DFT results

When HgIn2Te4 (I-42m) is measured, the C33 is 44.7 GPa (defect stannite, single crystal, ultrasonic pulse superposition), the C44 is 21.4 GPa (defect stannite, single crystal, 77 K or room temperature, ultrasonic pulse superposition) and the C66 is 24.1 GPa (defect stannite, single crystal, 77 K, ultrasonic). At the revPBE level, defect stannite HgIn<sub>2</sub>Te<sub>4</sub> shows an elastic stiffness coefficient c<sub>33</sub> of 25.5 GPa, an elastic stiffness coefficient c<sub>44</sub> of 13.0 GPa and an elastic stiffness coefficient c<sub>66</sub> of 19.4 GPa.